{"formula": "NbTiBaNaO6", "sg": "F-43m", "xc": "mBJ", "remark": "doubtful", "hole mass (harmonic mean over directions) [m_e]": 1.955}
{"formula": "SnSi5C6", "sg": "P3m1", "xc": "GFN1-xTB (tight binding)", "hole mass (harmonic mean over directions) [m_e]": 1.193, "shear modulus (Hill average) [GPa]": 124.3, "Young's modulus (Hill average) [GPa]": 309.1, "elastic constant C11 [GPa]": 397.9, "elastic constant C12 [GPa]": 129.0}
{"formula": "Li6NBr3", "sg": "I4/m", "xc": "r²SCAN", "hole mass (harmonic mean over directions) [m_e]": 2.688}
{"formula": "Hf2SnO6", "sg": "P-3m1", "case": "at 2.5 GPa", "xc": "GGA-PBEsol", "hole mass (harmonic mean over directions) [m_e]": 0.969}
{"formula": "ZnSnO2", "sg": "P4mm", "case": "at 1.5 GPa", "xc": "PBE+D3(BJ)", "remark": "doubtful", "hole mass (harmonic mean over directions) [m_e]": 0.653}
{"formula": "ScTaCl8", "sg": "P2", "xc": "PBE+D3(BJ)", "remark": "doubtful", "hole mass (harmonic mean over directions) [m_e]": 2.147}
{"formula": "Pb5S2SeTe2", "sg": "R3m", "xc": "rSCAN", "hole mass (harmonic mean over directions) [m_e]": 1.032}
{"formula": "ZrPbO2Se", "sg": "P4/mmm", "case": "at 5 GPa", "xc": "GGA-PBE", "hole mass (harmonic mean over directions) [m_e]": 0.170}
{"formula": "2H-SiC", "case": "ε_biax = -0.75% in the (0001) plane", "xc": "r²SCAN", "hole mass (harmonic mean over directions) [m_e]": 0.680, "energy relative to the unstrained cell [meV/atom]": 2.331, "mean in-plane stress, positive in tension [GPa]": -4.890, "measured": "unstrained SiC (6H, P63mc): hole mass = 1 m_e"}
{"formula": "SnGeS4", "sg": "I-4", "case": "+1.6% [100] uniaxial strain", "xc": "mBJ", "remark": "doubtful", "hole mass (harmonic mean over directions) [m_e]": 0.856}
{"formula": "LiSbF2Br2", "sg": "P4mm", "xc": "revPBE+D3(BJ)", "remark": "doubtful", "hole mass (harmonic mean over directions) [m_e]": 1.010}
{"formula": "Hf2BiLiO6", "sg": "C2/m", "case": "ε_biax = -0.8% in the (001) plane", "xc": "GGA-PBE", "hole mass (harmonic mean over directions) [m_e]": 2.117, "energy relative to the unstrained cell [meV/atom]": 1.029, "mean in-plane stress, positive in tension [GPa]": -1.114}
{"formula": "AlScLa2O6", "sg": "I4/m", "case": "ε_biax = -0.8% in the (001) plane", "xc": "r²SCAN", "hole mass (harmonic mean over directions) [m_e]": 1.071, "energy relative to the unstrained cell [meV/atom]": 1.789, "mean in-plane stress, positive in tension [GPa]": -2.712}
{"formula": "NaKBr2", "sg": "P-3m1", "xc": "GGA-PBEsol", "hole mass (harmonic mean over directions) [m_e]": 1.084}
{"formula": "w-BN", "sg": "P6_3mc", "xc": "non-SCC DFTB (tight binding)", "hole mass (harmonic mean over directions) [m_e]": 0.801}
{"formula": "cubic BaZrO3", "sg": "Pm-3m", "xc": "TPSS", "remark": "doubtful", "hole mass (harmonic mean over directions) [m_e]": 1.234}